A (010)-oriented surface of Cd5STe4 in Cm, #8 (thickness t = 9.0 Å) was studied in LDA, where its EA equals 4.2 eV.

A (10-11)-oriented surface of Li4BaAs2 in R-3m, #166 (thickness t = 11.4 Å) was studied in mBEEF, where its EA equals 1.7 eV.

A (11-20)-oriented surface of UBi2O6 in P-3m1, #164 (thickness t = 7.7 Å) was studied in r²SCAN, where its EA equals 3.9 eV.

A (10-10)-oriented surface of Cd5ZnTe6 in P31m, #157 (thickness t = 13.6 Å) was studied in GGA-PBEsol, where its EA equals 3.9 eV.